DFT results

r2SCAN meta-GGA gives Si5C3Ge2 (No. 119) (+1.5% biaxial strain in the (001) plane) a density of states within about 0.2 eV of the Fermi level of 0.130 states/eV per atom, an energy relative to the unstrained cell of 3.989 meV/atom and a mean in-plane stress, positive in tension of 2.763 GPa.

rVV10 gives MoVBr6 (No. 162) a density of states within about 0.2 eV of the Fermi level of 0.559 states/eV per atom, a spin polarisation near the Fermi level of 72.57 % and a largest spin moment on one atom of 1.670 μB.

r2SCAN+rVV10 gives a sheet of Re2S3Se (remark: doubtful: the cells may differ in a second way, such as a distortion that only some of them made, so their differences needn't come from the stated change) a density of states within about 0.2 eV of the Fermi level of 0.260 states/eV per atom.

PBE+D3(BJ) predicts that FePSe3 (No. 148) (-1.5% biaxial strain in the (0001) plane, other dimensions held) (remark: doubtful) has a density of states within about 0.2 eV of the Fermi level of 0.441 states/eV per atom, an energy relative to the unstrained cell of 5.339 meV/atom and a mean in-plane stress, positive in tension of -3.310 GPa.

DFT (PBEsol) gives Ti3Sb (No. 223) a density of states within about 0.2 eV of the Fermi level of 1.638 states/eV per atom.

DFT (PBEsol) gives NbSiC2 (No. 160) a density of states within about 0.2 eV of the Fermi level of 0.465 states/eV per atom and a mean Fermi velocity of 3.355 10⁵ m/s.

DFT (PBEsol) gives Ti3ZrSi4 (No. 6) (-2.4% uniaxial strain along [100]) a density of states within about 0.2 eV of the Fermi level of 0.285 states/eV per atom, an energy relative to the unstrained cell of 7.840 meV/atom and a uniaxial stress, positive in tension of -6.910 GPa.

r2SCAN meta-GGA predicts that cubic perovskite MoBaO3 (No. 221) (at 10 GPa) has a density of states within about 0.2 eV of the Fermi level of 0.353 states/eV per atom.

r2SCAN meta-GGA predicts that HfN (P63/mmc) has a density of states within about 0.2 eV of the Fermi level of 0.247 states/eV per atom, a shear modulus (Hill average) of 172.7 GPa, a Young's modulus (Hill average) of 430.9 GPa, an elastic constant C11 of 562.4 GPa, an elastic constant C12 of 161.3 GPa and an elastic constant C13 of 129.9 GPa. Experimentally, HfN (NaCl type, Fm-3m) has a Young's modulus of 464 GPa. Experimentally, HfN (rock salt, Fm-3m) has a shear modulus of 174 GPa.

BLYP predicts that NbLi4O4 (No. 87) has a density of states within about 0.2 eV of the Fermi level of 0.030 states/eV per atom.

r2SCAN meta-GGA gives rhenium trioxide (ReO3) (No. 182) a density of states within about 0.2 eV of the Fermi level of 0.210 states/eV per atom.

DFT (PBEsol) predicts that aluminum antimonide (AlSb) (No. 123) has a density of states within about 0.2 eV of the Fermi level of 0.545 states/eV per atom and a mean Fermi velocity of 12.56 10⁵ m/s.